DFT results

Pt4Sn (#15), neutral tin vacancy (V_Sn), supercell size: 30 atoms by HSE06 hybrid DFT => mean density of states in a window of roughly ±0.4 eV centred on EF 0.448 states/eV per atom